Calculated properties

europium disilicide (space group No. 191) by DFT (r2SCAN) -> elongation of the equilibrium shape 1.13, flatness of the equilibrium shape 1, mean surface energy of the equilibrium shape 0.68 J/m², formation energy of a 5 nm particle -0.417 eV per atom, sphericity of the equilibrium shape 0.93
EuCuSF (space group No. 129) by DFT (r2SCAN) -> elongation of the equilibrium shape 1, flatness of the equilibrium shape 1.14, mean surface energy of the equilibrium shape 0.62 J/m², formation energy of a 5 nm particle -2.173 eV per atom, sphericity of the equilibrium shape 0.90
Dy2ScNbO7 (space group Imma) by DFT (r2SCAN) -> elongation of the equilibrium shape 1.03, flatness of the equilibrium shape 1.05, share of the equilibrium shape on its main form of face 45 %, mean surface energy of the equilibrium shape 1.12 J/m², formation energy of a 5 nm particle -3.504 eV per atom, sphericity of the equilibrium shape 0.90
Gd2TeS2 (space group No. 71) by r2SCAN+rVV10 -> elongation of the equilibrium shape 1.18, flatness of the equilibrium shape 1.21, share of the equilibrium shape on its main form of face 43 %, mean surface energy of the equilibrium shape 0.58 J/m², formation energy of a 5 nm particle -1.955 eV per atom, sphericity of the equilibrium shape 0.86
Ho2CF2 (space group P-3m1) by DFT (r2SCAN) -> elongation of the equilibrium shape 1, flatness of the equilibrium shape 2.81, share of the equilibrium shape on its main form of face 56 %, mean surface energy of the equilibrium shape 0.64 J/m², formation energy of a 5 nm particle -2.638 eV per atom, sphericity of the equilibrium shape 0.72
europium hydride bromide (space group No. 129) by DFT (r2SCAN) -> elongation of the equilibrium shape 1, flatness of the equilibrium shape 3.82, share of the equilibrium shape on its main form of face 65 %, mean surface energy of the equilibrium shape 0.27 J/m², formation energy of a 5 nm particle -1.501 eV per atom, share of the equilibrium shape on {001} 65 %
SrNpN2 (space group No. 166) by DFT (r2SCAN) -> elongation of the equilibrium shape 1.02, flatness of the equilibrium shape 1, mean surface energy of the equilibrium shape 0.73 J/m², formation energy of a 5 nm particle -1.274 eV per atom
LaEuSb (space group No. 139) by r2SCAN+rVV10 -> elongation of the equilibrium shape 1.1, flatness of the equilibrium shape 1, mean surface energy of the equilibrium shape 0.83 J/m², formation energy of a 5 nm particle -0.869 eV per atom, share of the equilibrium shape on {001} 15 %
La3BiO4Se3 (space group Amm2) by DFT (r2SCAN) -> elongation of the equilibrium shape 1.08, flatness of the equilibrium shape 1.16, share of the equilibrium shape on its main form of face 44 %, mean surface energy of the equilibrium shape 0.65 J/m², formation energy of a 5 nm particle -2.450 eV per atom, sphericity of the equilibrium shape 0.92
EuZn2Sb2 (space group No. 164) by r2SCAN+rVV10 -> elongation of the equilibrium shape 1, flatness of the equilibrium shape 1.12, share of the equilibrium shape on its main form of face 80 %, mean surface energy of the equilibrium shape 0.50 J/m², formation energy of a 5 nm particle -0.474 eV per atom, sphericity of the equilibrium shape 0.84